| compound | space group | case | method | result |
|---|---|---|---|---|
| Au₆Ag₂Ge | Cmmm, No. 65 | neutral Ag-on-Au antisite defect (next to 2 Ag, 7 Au and 2 Ge), 27-atom simulation cell | DFT (r2SCAN) | average outward displacement of the defect's nearest neighbors -0.016 Å |
| In₇AlAs₅Sb₃ | Pm, No. 6 | neutral In-site vacancy (site 7 of 7), 32-atom simulation cell | DFT (r2SCAN) | average outward displacement of the defect's nearest neighbors -0.650 Å; maximum host-atom displacement 2.384 Å |
| Ga₈PAs₄Sb₃ | R3m, No. 160 | neutral Sb-site vacancy (site 2 of 3), 48-atom simulation cell | DFT (r2SCAN) | average outward displacement of the defect's nearest neighbors -0.394 Å; maximum host-atom displacement 0.634 Å |
| Cd8STe7 | Amm2 | neutral S-on-Te antisite (site 2 of 4), 32-atom cell | DFT (r2SCAN) | average outward displacement of the defect's nearest neighbors -0.210 Å; maximum host-atom displacement 0.221 Å |
| Ga₃AlN₃P | P3m1, No. 156 | neutral N-site vacancy (site 2 of 6), 48-atom simulation cell | DFT (r2SCAN) | average outward displacement of the defect's nearest neighbors 0.038 Å; maximum host-atom displacement 0.145 Å |
| LiH₃O₂ | C2/m, No. 12 | neutral H-site vacancy (site 2 of 2), 48-atom simulation cell | HSE06+D3 | average outward displacement of the defect's nearest neighbors -0.094 Å; maximum host-atom displacement 0.439 Å |
| Mg₆NiO₈ | Fm-3m, No. 225 | neutral Mg-site vacancy, 30-atom simulation cell | DFT (r2SCAN) | average outward displacement of the defect's nearest neighbors 0.081 Å; maximum host-atom displacement 0.090 Å |
| CsRbIn₂O₂ | Cm, No. 8 | neutral In-site vacancy (site 2 of 2), 36-atom simulation cell | DFT (r2SCAN) | average outward displacement of the defect's nearest neighbors 0.231 Å; maximum host-atom displacement 0.291 Å |
| Fr₃TeSe | P3, No. 143 | neutral Te-site vacancy (site 2 of 2), 30-atom simulation cell | DFT (r2SCAN) | average outward displacement of the defect's nearest neighbors 0.121 Å; maximum host-atom displacement 0.178 Å |
| ScPd₅Si | P4/mmm, No. 123 | neutral Pd-site vacancy (12-fold site), 28-atom simulation cell | DFT (r2SCAN) | average outward displacement of the defect's nearest neighbors -0.018 Å; maximum host-atom displacement 0.041 Å |
| YScAgIn | F-43m | neutral Sc vacancy, 32-atom cell | DFT (r2SCAN) | average outward displacement of the defect's nearest neighbors 0.084 Å; maximum host-atom displacement 0.139 Å |
| YSAG (Y₃Sc₂Al₃O₁₂) | - | neutral Y-on-Sc antisite defect, 80-atom simulation cell | hybrid DFT (HSE06) | average outward displacement of the defect's nearest neighbors 0.109 Å; maximum host-atom displacement 0.114 Å |
| Mg4RhNi | P4/mmm | neutral Mg-on-Rh antisite, 24-atom cell | DFT (r2SCAN) | average outward displacement of the defect's nearest neighbors 0.150 Å; maximum host-atom displacement 0.153 Å |
| Mn₂IrCo₂PtGa₂ | P-4m2, No. 115 | neutral Ga-on-Mn antisite defect, 32-atom simulation cell | DFT (r2SCAN) | average outward displacement of the defect's nearest neighbors -0.024 Å; maximum host-atom displacement 0.039 Å |
| RaSr2S3 | P-3m1 | neutral S vacancy (next to 6 Sr), 24-atom cell | DFT (r2SCAN) | average outward displacement of the defect's nearest neighbors 0.015 Å; maximum host-atom displacement 0.016 Å |
| SrGa₆ | P4/mmm, No. 123 | neutral Ga-site vacancy (5-fold site), 28-atom simulation cell | DFT-PBEsol | average outward displacement of the defect's nearest neighbors -0.244 Å; maximum host-atom displacement 0.249 Å |